Crystal & Method & Remark & Result \\
\hline
K(100) on top of K₂O(111) & r²SCAN+rVV10 & - & minimum atom–atom distance between film and substrate 2.67 Å; interface dipole potential 1.84 eV \\
F-43m GaP(110) on Fm-3m GeTe(100) & r²SCAN+rVV10 with HSE06 band edges & - & hole barrier from the film into the substrate -1.16 eV; electron barrier from the substrate into the film 0.773 eV \\
Pt(111) bonded to Ta₂O₅(111) (B-type pentoxide structure) & r²SCAN+rVV10 & - & film–substrate separation 1.95 Å \\
MgSe₂(110) covered by Y₄C₅(010) & r²SCAN+rVV10 with HSE06 band edges & this method failed a lab check: a barrier's change between two metals on one substrate & n-type SBH 0.730 eV; p-type SBH 1.94 eV \\
RbI(100) on top of Ba₂ZnSb₂(010) & r²SCAN+rVV10 & - & work per unit area to separate the interface into two free surfaces 0.474 J/m^2; minimum atom–atom distance between film and substrate 3.56 Å; interface dipole potential -0.434 eV \\
SrH₂(100) covered by Mo₅Ge₃(110) & r²SCAN+rVV10 with HSE06 band edges & this method failed a lab check: a barrier's change between two metals on one substrate & n-type SBH 1.57 eV; p-type SBH 2.64 eV \\
BaPdS₂(110)/WSe₂(0001) interface, coincidence cell 2 & r²SCAN+rVV10 with HSE06 band edges & - & hole barrier from the film into the substrate 0.483 eV; electron barrier from the substrate into the film 0.270 eV \\
Ga(010) bonded to AlF₃(101̄0) (rhombohedral trifluoride structure) & r²SCAN+rVV10 & - & film–substrate separation 2.33 Å \\